Within r2SCAN+rVV10, B2 thallous chloride is found to have a static relative permittivity of 39.2. Experimentally, TlCl (Pm-3m) has a static permittivity of 31.9 (cubic, at 2 MHz).
Within r2SCAN meta-GGA, Pb2CdTeO6 (space group R-3) is found to have a static relative permittivity of 46.3.
rhombohedral CsLaPb3Te5 (space group No. 160) was studied in r2SCAN+rVV10, where its static relative permittivity equals 22.2.
rhombohedral AgLiSn2Te3 (space group No. 160) was studied in r2SCAN+rVV10, where its static relative permittivity equals 177.8.
triclinic thallium tricyanomethanide (space group No. 2) was studied in r2SCAN meta-GGA, where its static relative permittivity equals 7.3.
RbNaZrSe3 (space group C2/c) was studied in r2SCAN+rVV10, where its static relative permittivity equals 10.7.
Within r2SCAN+rVV10, cubic Ga4S4Si (space group No. 205) is found to have a static relative permittivity of 10.7.
orthorhombic Al2P4SiZn (space group No. 31) was studied in r2SCAN+rVV10, where its static relative permittivity equals 10.3.
trigonal lead difluoride (space group No. 164) was studied in r2SCAN+rVV10, where its static relative permittivity equals 51.4. When PbF2 (phase not stated) is measured, the static permittivity is 26.3 (298 K).
orthorhombic CuKS3Zr (space group No. 63) was studied in r2SCAN+rVV10, where its static relative permittivity equals 31.7.
Within r2SCAN meta-GGA, monoclinic Ge2O6Ti (space group No. 5) is found to have a static relative permittivity of 6.3.
Within r2SCAN meta-GGA, Ga2TeSe2 (space group Cc) is found to have a static relative permittivity of 11.3.
TlScTe2 (space group R-3m) was studied in r2SCAN+rVV10, where its static relative permittivity equals 24.7.
rhombohedral barium samarium tantalate (space group No. 148) was studied in r2SCAN meta-GGA, where its static relative permittivity equals 40.1. As measured, Ba2SmTaO6 (phase not stated) has a static permittivity of 37.6 (ceramic, microwave frequency).
Within r2SCAN+D4, monoclinic Cl3LiTe2 (space group No. 12) is found to have a static relative permittivity of 28.4.
Within r2SCAN+rVV10, orthorhombic magnesium silicofluoride (space group No. 74) is found to have a static relative permittivity of 4.1.
rhombohedral thallium lead trichloride (space group No. 161) was studied in r2SCAN+rVV10, where its static relative permittivity equals 17.7.
orthorhombic indium monosulfide (space group No. 58) was studied in r2SCAN meta-GGA, where its static relative permittivity equals 13.6.
tetragonal ordered BaHf0.5Zr0.5O3 (space group No. 123) was studied in r2SCAN meta-GGA, where its static relative permittivity equals 45.0.
Sc2TiO5 (space group Cmcm) was studied in r2SCAN meta-GGA, where its static relative permittivity equals 21.4.
cubic CaSiZn (space group No. 216) was studied in HSE06 hybrid DFT, where its static relative permittivity equals 17.1.
LuInF6 (space group R-3) was studied in r2SCAN meta-GGA, where its static relative permittivity equals 5.8.
Within r2SCAN meta-GGA, rhombohedral ordered CaHf0.5Zr0.5N2 (space group No. 166) is found to have a static relative permittivity of 71.0.
Within r2SCAN meta-GGA, monoclinic vanadium dioxyfluoride (space group No. 9) is found to have a static relative permittivity of 11.7.
tetragonal lithium zinc thiophosphate (space group No. 82) was studied in r2SCAN meta-GGA, where its static relative permittivity equals 7.2.
Within r2SCAN meta-GGA, monoclinic AsRhSb (space group No. 14) is found to have a static relative permittivity of 34.7.
Within r2SCAN meta-GGA, Mg2TaN3 (space group Cmc21) is found to have a static relative permittivity of 9.3.
Within r2SCAN+rVV10, orthorhombic RbSb3Se5 (space group No. 62) is found to have a static relative permittivity of 56.8.
Within r2SCAN meta-GGA, trigonal As2HgO6 (space group No. 162) is found to have a static relative permittivity of 12.7.
rhombohedral bismuth fluoride (space group No. 148) was studied in r2SCAN+rVV10, where its static relative permittivity equals 13.7.
Within r2SCAN meta-GGA, rhombohedral AgLuTe2 (space group No. 166) is found to have a static relative permittivity of 27.1.
Within r2SCAN meta-GGA, cubic Mg3NSb (space group No. 221) is found to have a static relative permittivity of 25.0.